Calculations on P-6m2 NbN(10-12) on I-4 Cu2ZnSnSe4(001), fit 4 with r2SCAN+rVV10 with HSE06 band edges (remark: this method failed a lab check: a barrier's change between two metals on one substrate) yield an electron barrier height of 0.121 eV and a hole barrier height of 0.642 eV. Calculations on a Pb2O3(100)/SrTiO3(110) stack with r2SCAN+rVV10 with HSE06 band edges yield a VBO (Pb2O3 − SrTiO3) of 1.13 eV and a CBO (Pb2O3 − SrTiO3) of -0.213 eV.